compound  case  functional  remark  result
(Ba, Ta) co-doped rutile TiO$_{2}$ with 1 Ba and 2 Ta on Ti sites in 8 formula units  lowest arrangement found, stress-free, space group Cm  r²SCAN+rVV10  not checked against measurements; the rutile cell is probably only metastable; the rutile cell is partly reconstructed  largest oxygen shift from the ideal position 0.85 Å
RP-phase Sr$_{3}$Ti$_{2}$O$_{7}$ with 1 Zr_Ti per 2 f.u.  stress-free, space group C2  r²SCAN+rVV10  not checked against measurements  largest oxygen shift from the ideal position 0.35 Å
perovskite-phase SrHfO$_{3}$ with Ta occupying 1 of the Hf sites and N occupying 1 of the O sites in 8 formula units  lowest arrangement found, stress-free, space group P1  r²SCAN+rVV10  not checked against measurements  largest oxygen shift from the ideal position 0.45 Å; largest nitrogen shift from the ideal position 0.29 Å
8-formula-unit SrTiO$_{3}$ perovskite supercell with 1 C substituted for Ti  stress-free, space group P1  r²SCAN+rVV10  not checked against measurements  largest oxygen shift from the ideal position 0.47 Å
perovskite CaTiO3 with 2 Y for Ca and 1 Ca vacancy in 8 formula units  lowest arrangement found, stress-free, space group Pm  r²SCAN+rVV10  not checked against measurements  largest oxygen shift from the ideal position 0.54 Å
anatase TiO$_{2}$ supercell of 8 formula units with 2 In and 1 Mo substituting for Ti  lowest arrangement found, stress-free, space group P1  r²SCAN+rVV10  not checked against measurements  largest oxygen shift from the ideal position 0.70 Å
perovskite BaTiO3 with 5 Hf for Ti in 8 formula units  one quasi-random cell, stress-free, space group Amm2  r²SCAN+rVV10  not checked against measurements  largest oxygen shift from the ideal position 0.09 Å
perovskite SrHfO$_{3}$ supercell of 8 formula units with 2 Hf replaced by Nb and 1 Sr removed  lowest arrangement found, stress-free, space group P1  r²SCAN+rVV10  not checked against measurements  largest oxygen shift from the ideal position 0.45 Å
RP-phase Sr$_{4}$Ti$_{3}$O$_{10}$ with 4 Ca_Sr per 2 f.u.  lowest arrangement found, stress-free, space group Aea2  r²SCAN+rVV10  not checked against measurements; the Ruddlesden-Popper cell can't hold tilts that may lower it  largest oxygen shift from the ideal position 0.37 Å
8-formula-unit CaTiO$_{3}$ perovskite supercell with 1 Si substituted for Ti  stress-free, space group P-1  r²SCAN+rVV10  not checked against measurements  largest oxygen shift from the ideal position 0.47 Å
anatase TiO2 with 1 Pb for Ti and 2 Ta for Ti in 8 formula units  lowest arrangement found, stress-free, space group P2  r²SCAN+rVV10  not checked against measurements  largest oxygen shift from the ideal position 0.83 Å
anatase TiO2 with 2 Al for Ti and 2 Ta for Ti in 8 formula units  lowest arrangement found, stress-free, space group C222  r²SCAN+rVV10  not checked against measurements  largest oxygen shift from the ideal position 0.05 Å
(Al, Ta) co-doped rutile TiO$_{2}$ with 1 Al and 1 Ta on Ti sites in 8 formula units  lowest arrangement found, (110) film clamped to the lattice of SnO2, space group Cm  r²SCAN+rVV10  not checked against measurements; functionals give different space groups; for one orientation of the dopants  largest oxygen shift from the ideal position 0.17 Å
8-formula-unit SrTiO$_{3}$ perovskite supercell with 4 Ba substituted for Sr  one quasi-random cell, stress-free, space group Cc  r²SCAN+rVV10  not checked against measurements  largest oxygen shift from the ideal position 0.06 Å
8-formula-unit SrTiO$_{3}$ perovskite supercell with 3 Hf substituted for Ti  one quasi-random cell, stress-free, space group P1  r²SCAN+rVV10  not checked against measurements  largest oxygen shift from the ideal position 0.48 Å
rutile TiO2 with 2 Y for Ti and 1 W for Ti in 8 formula units  lowest arrangement found, stress-free, space group Imm2  r²SCAN+rVV10  not checked against measurements  largest oxygen shift from the ideal position 0.30 Å
perovskite SrTiO$_{3}$ supercell of 4 formula units with 1 Ti replaced by Ga and 1 H added interstitially  lowest arrangement found, stress-free, space group Pm  r²SCAN+rVV10  not checked against measurements  largest oxygen shift from the ideal position 0.41 Å; avg. bond distance for H 0.975 Å; shortest H–X bond (X = any bonded atom) 0.975 Å; H effective coordination number 1
4-formula-unit SrTiO$_{3}$ perovskite supercell with 1 Zr substituted for Ti  (110) film at -2% biaxial strain, space group P1  r²SCAN+rVV10  not checked against measurements; for one orientation of the dopants  largest oxygen shift from the ideal position 0.35 Å
rutile TiO2 with 2 Sc for Ti and 1 W for Ti in 8 formula units  lowest arrangement found, stress-free, space group Imm2  r²SCAN+rVV10  not checked against measurements  largest oxygen shift from the ideal position 0.12 Å
perovskite SrTiO3 with 1 In for Ti and 1 interstitial H in 4 formula units  lowest arrangement found, stress-free, space group P1  r²SCAN+rVV10  not checked against measurements  largest oxygen shift from the ideal position 0.68 Å; avg. bond distance for H 0.998 Å; shortest H–X bond (X = any bonded atom) 0.998 Å; H effective coordination number 1
anatase TiO$_{2}$ supercell of 16 formula units with 1 Ga and 1 Ta substituting for Ti  lowest arrangement found, stress-free, space group Pmm2  r²SCAN+rVV10  not checked against measurements  largest oxygen shift from the ideal position 0.05 Å
Ruddlesden-Popper Sr2TiO4 with 1 Ca for Sr in 4 formula units  stress-free, space group Cm  r²SCAN+rVV10  not checked against measurements  largest oxygen shift from the ideal position 0.15 Å
8-formula-unit SrTiO$_{3}$ perovskite supercell with 4 Ba substituted for Sr  one quasi-random cell, (001) film clamped to the lattice of SrRuO3, space group P42mc  r²SCAN+rVV10  not checked against measurements; for one orientation of the dopants  largest oxygen shift from the ideal position 0.07 Å
perovskite SrTiO$_{3}$ supercell of 4 formula units with 2 Ti replaced by Sc and 1 O removed  lowest arrangement found, stress-free, space group Cm  r²SCAN+rVV10  not checked against measurements  largest oxygen shift from the ideal position 0.65 Å